α-quartz SiO2 (P3221), As–vacancy complex (AsSi–VO), net spin 0 μB at charge +1 and 1 μB at charge 0, in a metastable form at charge 0 by DFT (r2SCAN) (remark: one vibration describes it poorly; from an extrapolated curve; such values missed their lab check) -> electron–phonon coupling strength (Huang–Rhys factor) in charge state 0, from the geometry of charge state +1 160
a-InGaZnO4 cooled at a rate of 3 × 10¹² K/s, In atom (bonded to 6 O; to 5 O without the defect; 2.49 Å from the defect) at an O vacancy (charge +2; the missing O was bonded to 2 In and 2 Ga; nearest metals Ga at 2.0 Å, Ga at 2.3 Å, In at 2.5 Å, In at 2.5 Å and Ga at 3.0 Å) by LAK on r2SCAN geometries (remark: such values missed their lab check, which had only other elements; a learned potential made the glass) -> ¹¹⁵In nuclear quadrupole coupling constant (C_Q) -218 MHz
GaAl7N8 (Cm), Cl interstitial defect (Cl_i), an ordered alloy by G₀W₀@r2SCAN + r2SCAN relaxation energies (remark: a lower state may be missing; the host's gap may be too narrow; not converged with the cell's size; not checked against measurements) -> ε(+/-) − E_v 3.47 eV
rutile GeO2, substitutional B impurity at the O site (BO) by r2SCAN with HSE06 band edges (remark: the host's gap may be too narrow; the carriers probably lie mostly on the host's atoms) -> ε(+/-) − E_v 3.20 eV, E_c − ε(+/-) 0.55 eV
In-Ga-Zn oxide (amorphous, 4:1:1 metal atomic ratio), In atom (neighbours O at 2.06, 2.11, 2.13, 2.23 and 2.25 Å; nearest metal In at 3.11 Å; 4.75 Å from the defect) at an O vacancy (charge +1; the missing O was bonded to 2 In and 1 Ga; nearest metals In at 1.5 Å, Ga at 2.6 Å, In at 2.7 Å, Zn at 3.2 Å and In at 4.7 Å) by HSE06 on r2SCAN geometries (remark: not checked against measurements; a learned potential made the glass; this method's Ga and In couplings were 30 to 70% too small in two measured radicals; the isotropic part lacks core polarization; this form is never the stable one in HSE06) -> ¹¹⁵In isotropic hyperfine coupling constant 37.5 MHz, smallest-magnitude principal value of the ¹¹⁵In hyperfine tensor 36.2 MHz, A_mid(¹¹⁵In) (hyperfine principal value of intermediate magnitude) 36.4 MHz, ¹¹⁵In hyperfine interaction along the principal axis of strongest coupling 39.9 MHz
Magnéli phase V4O7 by RPBE//rev-vdW-DF2 (remark: open d shells are described poorly without a U; only collinear orders in a small cell were searched) -> net moment m per formula unit 6 Bohr magnetons, maximum local magnetic moment 1.57 Bohr magnetons
the gas-phase dissociation AlCl(AsH3)⁺ → Al(AsH3)⁺ + Cl by ωB97M-V//ωB97X-D3(BJ) (remark: not checked against measurements) -> dissociation energy at 0 K 2.56 eV
hydroxylated monoclinic ZrO2(-111) with 4.5 bridging OH nm⁻², reaction Ru(tmm)(CO)3 → Ru(tmm)(CO)2* + CO (Ru(tmm)(CO)3 = tricarbonyl(trimethylenemethane)ruthenium) at a full inhibitor layer of trimethoxy(propyl)silane (bound by Si(nPr)(OMe)3 + H* → SiC5H13O2* + CH4O; 2.3 per nm²), less one molecule per cell,, 1.33 nm² cell by rev-vdW-DF2//r2SCAN+rVV10 (remark: not checked against measurements) -> apparent barrier (transition state vs. separated reactants) 1.01 eV, activation barrier relative to the adsorbed state 1.88 eV, change in transition-state energy on inhibition, inhibited minus uninhibited, most favourable site on each surface 0.09 eV, E(adsorbed products) − E(separated reactants) 0.93 eV, E(separated products) − E(separated reactants) 0.93 eV
clean AlN(10-10), reaction Ga(C2H5)3(g) → Ga(C2H5)2* + C2H5* (dissociative adsorption; Ga(C2H5)2 goes to the N atom and C2H5 to the Al atom) at two bonded surface atoms (bare Al and bare N), 1.23 nm² cell by rev-vdW-DF2//r2SCAN+rVV10 (remark: not checked against measurements) -> reactant adsorption energy (negative if bound) -2.22 eV, product energy referenced to the separated reactants -2.58 eV
4H-SiC, substitutional Li impurity at the C site (LiC), 4H polytype, quasi-cubic (k) C site, charge +3, Li relaxed off the site, like an interstitial beside a vacancy, no free-carrier scattering, 1e20 defects/cm³, averaged over directions by HSE06 (partly with r2SCAN force constants) + T-matrix and Boltzmann transport (remark: the same calculation in r2SCAN missed its lab check on dopants that give free carriers; the defect's scattering is probably a little low; from a small supercell, whose images affect the defect strongly) -> lattice thermal conductivity κ_L at 300 K including only the force-constant perturbation of the defect 173 W m-1 K-1
zinc-blende InP (F-43m), vacancy of P, charge +2, spin 1/2, about C3v symmetry, nucleus: In with 4 P at 2.55 to 2.59 Å, 3.99 Å from the atom with the most spin, mean of 3 alike by r2SCAN on HSE06 geometries (remark: this charge is never the stable one; the isotropic part lacks core polarization; in a test radical the isotropic part was over 25% off the all-electron value) -> isotropic hyperfine coupling constant a_iso for ¹¹⁵In 15.4 MHz, axial hyperfine parameter b for indium-115 (with A∥ = a + 2b) 2.16 MHz
gaseous HfPh(OMe)3⁻, doublet, anion of: trimethoxo(phenyl)hafnium by ωB97X-D3(BJ) (remark: the ion is at best metastable) -> largest O–Hf–O bond angle 161 degrees
amorphous TiO2 with 4.1 OH per nm², reaction O-H* + MoO2Cl2 → O-MoO2Cl* + HCl at a full inhibitor layer of 3-hexyne (bound by hexyne + H* → C6H11*; 2.7 per nm²), 1.46 nm² cell, gas at 10 Pa by transition-state theory on HSE06-D3(BJ)//r2SCAN+rVV10 (remark: not checked against measurements; an unconfirmed saddle; one patch of a glass that a learned potential made; the separated products may be too high; with estimated vibrations) -> log10 of the net turnover frequency in s⁻¹ at 250 °C, neglecting competing reactions 4.0, log10 of the net turnover frequency in s⁻¹ at 400 °C, neglecting competing reactions 3.7, log10 of the net turnover frequency in s⁻¹ at 550 °C, neglecting competing reactions 3.4
gas-phase reaction AsH2(NiPr2) → AsH2(NHiPr) + propene by CCSD(T)//PBE0-D3(BJ) (remark: not checked against measurements) -> reaction enthalpy change, ΔH_rxn (298 K) 60.6 kJ/mol
an isolated pair of neutral Cd and Lu atoms, lowest electronic state found, spin-unrestricted by scalar-relativistic CCSD(T) (remark: unlike r2SCAN's) -> N↑ − N↓ at 2 Å separation 1
ZrCl4 on a clean silicon (100) surface, p(2×2) reconstruction with asymmetric (buckled) dimers, coverage 0.85 per nm², intact by r2SCAN+rVV10 (remark: partly dissociated, with a bond stretched by over 18%; at best metastable, as a reacted form is lower in r2SCAN+rVV10) -> surface preparation energy (distortion to the adsorption geometry) 0.93 eV, adsorbate distortion energy 3.86 eV, interaction energy of adsorbate and substrate frozen in their adsorbed geometries -6.61 eV, nonlocal vdW term of the adsorption energy -0.40 eV, ΔE_ZPE on adsorption 0.02 eV, highest-frequency harmonic mode of the adsorbate 447 1/cm
isolated neutral Y–Os atom pair, lowest electronic state found, relative to the separate atoms by scalar-relativistic LDA (remark: not checked against measurements; lacks spin-orbit coupling, which matters here) -> two-body interaction energy at 1.1 Å separation 131.9 eV, two-body interaction energy at 1.2 Å separation 78.45 eV, two-body interaction energy at 1.3 Å separation 45.24 eV, two-body interaction energy at 1.4 Å separation 24.44 eV, two-body interaction energy at 1.5 Å separation 11.49 eV, two-body interaction energy at 1.6 Å separation 3.604 eV
dissociative electron attachment to gas-phase HfFCl yielding F⁻ and HfCl by PBE0-D3(BJ)//ωB97X-D3(BJ) (remark: not checked against measurements) -> thermochemical reaction threshold ΔE(0 K) 3.53 eV
the gas-phase dissociative ionization e⁻ + SbMe2 → SbMe⁺ + CH3 + 2 e⁻ by ωB97M-V//ωB97X-D3(BJ) (remark: not checked against measurements) -> thermochemical reaction threshold ΔE(0 K) 10.17 eV
Ru(0001) with its terrace covered by 1.0 Cl per nm², etch step *RuOCl + *Cl → RuOCl2(g) (the Ru is an adatom, and takes Cl from the terrace), 1.01 nm² cell by r2SCAN+rVV10 -> zero-point-energy contribution to the activation barrier -0.03 eV
silicon oxycarbide (amorphous, 9 at% C, 0 at% H, model formula Si42C10O64), reaction Si-C + H2O → Si-OH + H-C of one molecule with one Si-C bond, at one 1.87 Å bond picked as typical, with the attacked Si bonded to 2 O and 2 C, and the leaving C to 4 Si at angles of 101°, 105° and 127° to the bond, at the transition state by r2SCAN+rVV10 (remark: the glass is a bond-switching model) -> q_Bader(attacked Si) 3.02 e, partial charge (Bader) on the leaving C -2.53 e, q_Bader(O of the molecule) -1.37 e, Bader charge on the transferred H atom 0.37 e
the aqueous cleavage of the Ge-S bond of Ge(OH)3-SGeH3 (a cluster model of sulfur-passivated germanium) by H3PO4, 3 further explicit waters, etchant at 1 mol/L, associative path by ωB97M-V/C-PCM//B3LYP-D4 (remark: this method missed its lab check) -> ΔG‡ at 25 °C (maximum rise in G from the reactants or any prior minimum) 84.3 kJ/mol, log₁₀(k_TST/s⁻¹) per bond (25 °C, [etchant] = 1 M) -2.0
6-atom iron nucleus on the surface of monolayer WSe2, lowest form found, unreacted with the surface by HSE06+D3(BJ)//r2SCAN+rVV10 (remark: the same calculation in r2SCAN+rVV10 missed its lab check; a much lower form may have been missed; rests on an intact structure that is metastable against reacting with the surface) -> fragmentation energy, N → 4 + 2 atoms, both fragments adsorbed 2.85 eV
K substituting for Ta in amorphous TaN, mean over sites by RPBE on r2SCAN geometries (remark: not checked against measurements; a learned potential made the glass; other atoms move most in some hops; some hops don't start from their lowest state; some hops differ from the host atom's; only 1 site gave a value; sites were chosen for an easy hop of the host's atom) -> ΔQ relative to Ta self-diffusion (ΔE_m − E_b, vacancy mechanism, E_b > 0 for attraction) -1.89 eV
CaHg2 (P6/mmm), r2SCAN structure by LAK -> resistivity–mean free path product for transport along a, constant-λ approximation 17.2 ×10⁻¹⁶ Ω m², ρ₀λ product along c (constant mean free path approximation) 14.3 ×10⁻¹⁶ Ω m², constant-mean-free-path ρλ (harmonic mean over the three principal axes) 16.1 ×10⁻¹⁶ Ω m²
reaction MoCp(NO)* → Mo(NO)* + (Cp)* on Mo(110) by harmonic transition-state theory on optB88-vdW//rev-vdW-DF2 (remark: the same calculation in rev-vdW-DF2 missed its lab check on barriers; the path may rise further; only an estimate, as no saddle converged) -> base-10 logarithm of the forward reaction rate constant in s⁻¹ at 200 °C 3.4, base-10 logarithm of the forward reaction rate constant in s⁻¹ at 300 °C 5.1, base-10 logarithm of the forward reaction rate constant in s⁻¹ at 400 °C 6.3
gas-phase dissociative electron attachment e⁻ + BCl2(NHMe) → BCl(NHMe) + Cl⁻ by B2GP-PLYP-D3(BJ)//ωB97X-D3(BJ) (remark: not checked against measurements) -> thermochemical reaction threshold ΔE(0 K) 1.61 eV
amorphous Si52N56H16 (a model of Si-rich SiN:H at 13 at.% H concentration), reaction Si-N + NH3 → Si-NH2 + H-N of one molecule with one Si-N bond, at one 1.71 Å bond picked as typical, with the attacked Si bonded to 1 H and 3 N, and the leaving N to 3 Si at angles of 115° and 118° to the bond by r2SCAN+rVV10 (remark: barely checked against measurements; the glass is a bond-switching model; other bonds change too; probably about 0.2 eV too low, to judge by coupled cluster on molecules; includes the molecule's move from another atom, where it may react more easily; the attacked bond doesn't fully break) -> E_act with respect to the molecule's most favorable state next to the bond 2.37 eV
Si (Fd-3m) with Pb on 1.56% of the Si sites (7.7×10²⁰ cm⁻³), periodic array of neutral dopants, at the undoped r2SCAN lattice, no spin-orbit coupling by TASK on r2SCAN geometries (remark: not checked against measurements) -> impurity scattering potential for electrons (rms matrix element times cell volume) at q = 0.58 Å⁻¹ and 0.04 eV from the conduction band edge 37 eV Å³
decomposition CHC* → C2* + H* over Si-terminated PtSi(011), indexed with b < a < c by rev-vdW-DF2 (remark: this method missed its lab check) -> activation energy (E_a) relative to the adsorbed reactant state 1.98 eV
F-terminated α-Al2O3(0001) (15.3 F/nm²), reaction Al* + 3 F* + 2 NMe3(g) → Al vacancy + AlF3(NMe3)2(g) at a top Al atom (originally bonded to 3 O and 3 F), 1.37 nm² cell by RPBE//r2SCAN+rVV10 (remark: not checked against measurements) -> overall reaction energy per atom removed 0.56 eV
gas-phase reaction BHI2 → BI + HI by transition-state theory on PBE0-D3(BJ) with Lindemann falloff (remark: the same calculation in ωB97M-V missed its lab check on main-group rates; the saddle lies below the separated products) -> log10 of the rate constant in s⁻¹ at 300 °C in 100 Pa of N2 -19.9